DFT results

When PdPtSn4 (space group P4/mmm, No. 123) is calculated with LAK (remark: doubtful: it includes the strain energy of another functional's geometry), the mixing energy relative to PtSn2 and PdSn2 in the Fm-3m structure is 7.538 meV per atom.